Calculated properties

Crystal	Symmetry	Case	Functional	Remark	Result
cubic yttrium sesquioxide	-	B atom occupying an Y lattice site (B_Y), 8a site, CN = 6 (O), d_avg = 2.28 Å	r²SCAN	this charge state isn't settled	shortest B–O separation, defect charge -1 1.38 angstrom; B displacement from the ideal lattice site, charge state -1 1.23 angstrom; shortest B–O separation, defect charge -2 1.40 angstrom; B displacement from the ideal lattice site, charge state -2 1.16 angstrom
zinc blende SiGe	-	interstitial Si (Si_i), an ordered alloy, charge +1, spin 1/2, about C1 symmetry, nucleus: Si with 1 Si at 2.34 Å and 3 Ge at 2.40 to 2.41 Å, 3.39 Å from the atom with the most spin	DD-PBE0 on HSE06 geometries	this charge is never the stable one; sensitive to the k-mesh	site spin magnetisation (Voronoi-cell integration) 0.026 electrons
gas-phase H2O activation by PtCl2(CO)2 through oxidative addition to yield PtH(OH)Cl2(CO)2	-	-	transition-state theory with Eckart tunneling on r2SCAN-D4//ωB97X-D3(BJ)	the same calculation in ωB97M-V missed its lab check on rates; may be far slower at low pressure	log10 rate constant (cm3 molecule-1 s-1, 100 °C, high-P limit) -47.0; log10 rate constant (cm3 molecule-1 s-1, 200 °C, high-P limit) -39.9; log10 rate constant (cm3 molecule-1 s-1, 300 °C, high-P limit) -35.3; log10 rate constant (cm3 molecule-1 s-1, 400 °C, high-P limit) -31.9
hydroxylated m-ZrO2(-111) with 4.5 bridging OH/nm²	-	reaction Zr(NMe2)4 → Zr(NMe2)3* + NMe2* (Zr(NMe2)4 = tetrakis(dimethylamido)zirconium) at a full inhibitor layer of (dimethylamino)trimethylsilane (bound by SiMe3(NMe2) + H* → SiC3H9* + C2H7N; 3.0 per nm²), less one molecule per cell,, 1.33 nm² surface unit cell, gas-phase pressure of 10 Pa	transition-state theory on optB88-vdW//r2SCAN+rVV10	not checked against measurements; from a constrained structure, not a true saddle; other bonds change too; the product can fall back, so it assumes a further step that takes 1 s; with estimated vibrations	log10 of the net rate per site in s⁻¹ at 150 °C, ignoring competing reactions -4.5; log10 of the net rate per site in s⁻¹ at 250 °C, ignoring competing reactions -5.9; log10 of the net rate per site in s⁻¹ at 350 °C, ignoring competing reactions -8.3
monoclinic hafnium(IV) oxide	P21/c, No. 14	complex of a N atom occupying an O lattice site and a N atom occupying an O lattice site (N_O–N_O), charge +2, spin 1, on the O site with 3 Hf at a mean 2.08 Å and the O site with 3 Hf at a mean 2.08 Å, about C1 symmetry, nucleus: O with 3 Hf at 2.06 to 2.11 Å, 2.66 Å from the atom with the most spin, mean of 2 alike	HSE	-	¹⁷O isotropic hyperfine coupling constant -4.28 MHz; anisotropic ¹⁷O hyperfine coupling constant b (A∥ = a + 2b) -2.15 MHz; electric quadrupole interaction constant eQV_zz/h of O-17 -0.90 MHz; electric field gradient asymmetry parameter 0.57; site spin magnetisation (Voronoi-cell integration) 0.023 electrons; s-projected spin magnetization within the atom's PAW sphere 0.001 electrons
chlorine-on-oxygen substitutional defect in InGaZnO4 (amorphous)	-	O site with Zn–O = 1.97 Å and In–O = 2.06, 2.20, 2.21 Å before defect formation	HSE	a learned potential made the glass; not checked against measurements; one site in one model	E_CBM - E(1−/1+) -0.41 eV
non-crystalline SiO2 with 4.1 surface OH groups per square nanometer	-	reaction [C4H7O2]* + Ru(EtCp)2 → EtCp* + [C4H7O2]Ru(EtCp) (Ru(EtCp)2 = bis(ethylcyclopentadienyl)ruthenium) at a full inhibitor layer of butanoic acid (bound by nPrCOOH + OH* → C4H7O2* + H2O; 3.4 per nm²), in-plane cell area 1.45 nm²	optB88-vdW//r2SCAN+rVV10	not checked against measurements; a higher saddle may lie on the way; from a constrained structure, not a true saddle; one patch of a glass that a learned potential made; the slab has a lower form	TS energy relative to separated reactants 2.71 eV; reaction barrier from the adsorbed state 3.88 eV
perovskite phase of BiAlO3	-	stress-free R3c crystal, a ≤ b ≤ c along the pseudocubic cell edges	PBEsol on r2SCAN+rVV10 geometries	not checked against measurements	avg. Bi Born effective charge (BEC, aa component) 4.99 e; mean Bi BEC along b 4.99 e; site-averaged BEC of Bi along c 4.99 e; avg. Al Born effective charge (BEC, aa component) 2.99 e; mean Al BEC along b 2.99 e; site-averaged BEC of Al along c 2.99 e